Computed values

formula, space group, system, method, result
rhombohedral RbCsO, R3m, "(11-20) facet, film thickness 6.2 Å", DFT-HSE06, computed lowest direct band-gap energy E_dir 1.529 eV
tetragonal cesium strontium chloride, -, "(100) facet, film thickness 11.6 Å", DFT-r2SCAN, computed bandgap 5.38 eV